[r2SCAN with HSE06 band edges] zinc blende GeSi (F-43m), interstitial Ta atom (Ta_i): emission width at 300 K (hole capture at charge 0) = 0.20 eV
[DD-RSH-CAM] monoclinic Cu(C4H4N2)(SCN) (P2_1), Si-on-N substitution (SiN), on the 2a site, fractional coordinates 0.23, 0.88, 0.29: transition level above valence band (+1/0) = 0.88 eV, transition level below conduction band (+1/0) = 3.25 eV, transition level above valence band (0/-1) = 1.88 eV, transition level below conduction band (0/-1) = 2.25 eV